one Si atom on free-standing graphene with a divacancy rebuilt as three pentagons and three heptagons | r²SCAN+rVV10 (remark: bonds of the sheet break open) | zero-point vibrational correction to the crossing barrier from the adsorbed minimum 0.00 eV